{"compound": "MgPb2O3", "system": "sheet, on the lattice of MgSn2O3", "method": "PBE+D3(BJ)", "E_vac − E_VBM [eV]": 4.62}
{"compound": "PbAl2ZrO6", "space_group": "No. 123", "system": "keeping the BaAl2ZrO6 lattice", "method": "PBEsol", "calculated energy gap [eV]": 1.84}
{"compound": "cubic perovskite lanthanum aluminum oxide", "system": "-2% uniaxial deformation along [110]", "method": "PBE", "minimum optical phonon frequency ω_min at the Γ point (imaginary modes negative) [cm⁻¹]": 134.1}
{"compound": "Cd6Te5Se", "space_group": "P31m", "system": "+2.4% biaxial strain in the (0001) plane", "method": "bond-order (force field)", "E_strained − E_unstrained [meV/atom]": 8.615, "average in-plane stress (tensile positive) [GPa]": 1.717}